First-principles data

CrMgO4 (Cmcm, #63) | DFT (PBEsol) | lowest ω_opt(Γ) (< 0 if imaginary): 124.7 cm⁻¹ | average κ_L at 300 K: 8.114 W m-1 K-1 | mean κ_lat of the monoisotopic crystal at T = 300 K: 8.181 W m-1 K-1
YHfPt4Al2 (P-6m2) | DFT (PBEsol) | lowest ω_opt(Γ) (< 0 if imaginary): 66.14 cm⁻¹ | ρ_ab (phonon-limited, 300 K): 17.47 uOhm cm | 300 K lattice-scattering resistivity along c: 44.04 uOhm cm | electron-phonon coupling constant λ: 0.380 | 300 K electron mean free path: 7.197 nm
BiMgRb (P4/nmm, #129), -2.25% biaxial strain parallel to (110) | DFT (r2SCAN) | lowest ω_opt(Γ) (< 0 if imaginary): 53.91 cm⁻¹
Ga2Pd2ScLa (P-3m1, #164) | DFT (PBEsol) | lowest ω_opt(Γ) (< 0 if imaginary): 76.89 cm⁻¹ | ρ_ab (phonon-limited, 300 K): 44.25 uOhm cm | 300 K lattice-scattering resistivity along c: 43.20 uOhm cm | electron-phonon coupling constant λ: 0.555 | 300 K electron mean free path: 4.175 nm
AlCuCoIr (F-43m, #216) | hybrid DFT (HSE06) | lowest ω_opt(Γ) (< 0 if imaginary): 164.3 cm⁻¹
wurtzite MgTe, uniaxial [11-20] strain of -1% | DFT-LDA | lowest ω_opt(Γ) (< 0 if imaginary): 35.82 cm⁻¹ | average ε_∞: 5.617 | directionally averaged long-wavelength refractive index: 2.370
CuSnSb (P3m1) | DFT (PBEsol) | lowest ω_opt(Γ) (< 0 if imaginary): 93.32 cm⁻¹
CaYIr4 (F-43m) | PET-MAD-S 1.6 (machine-learned potential) | lowest ω_opt(Γ) (< 0 if imaginary): 54.67 cm⁻¹
ZnMgRb2STe2 (Cm, #8), cell parameters taken from K2MgZnSTe2 | DFT (PBEsol) | lowest ω_opt(Γ) (< 0 if imaginary): 55.67 cm⁻¹ | average ε_∞: 5.268 | directionally averaged long-wavelength refractive index: 2.295
SrCuIn2Ge (I4mm) | SevenNet-l3i5 (machine-learned potential) | lowest ω_opt(Γ) (< 0 if imaginary): 42.28 cm⁻¹
InGaBi2S2 (Cm), +2.25% shear strain between [001] and [010] | HSE06+D3(BJ) | lowest ω_opt(Γ) (< 0 if imaginary): 47.70 cm⁻¹
GaAl2PAs2 (I-4m2) | GFN1-xTB (tight binding) | lowest ω_opt(Γ) (< 0 if imaginary): 64.20 cm⁻¹
Cu2BaGeS4 (P3121, #152), 1 GPa | DFT (PBEsol) | lowest ω_opt(Γ) (< 0 if imaginary): 47.47 cm⁻¹
CaO (P63/mmc) | DFT-LDA | lowest ω_opt(Γ) (< 0 if imaginary): 193.7 cm⁻¹
Na3KCs2F6 (C2, #5) | DFT (PBEsol) | lowest ω_opt(Γ) (< 0 if imaginary): 48.92 cm⁻¹ | average ε_∞: 2.160 | directionally averaged long-wavelength refractive index: 1.470
NaSrP (F-43m) | PET-MAD-S 1.6 (machine-learned potential) | lowest ω_opt(Γ) (< 0 if imaginary): 167.5 cm⁻¹ | average κ_L at 300 K: 6.061 W m-1 K-1 | mean κ_lat of the monoisotopic crystal at T = 300 K: 6.074 W m-1 K-1